Compound; Space group; System; Functional; Remark; Top optical phonon [cm-1]
hexagonal BeZn2OTe2; P63mc; -; DFT-PBEsol; without LO-TO splitting; 890
L12 TiPd3; Pm-3m; (111)-plane biaxial strain: +1.5%; DFT-PBEsol; without LO-TO splitting; 217
rhombohedral Rb3WO3F3; R3; +4.5% shear, axes [1-100] and [11-20]; DFT-PBEsol; without LO-TO splitting; 899
orthorhombic Al3P2As; Imm2; pressure: 1 GPa; DFT-r2SCAN; without LO-TO splitting; 444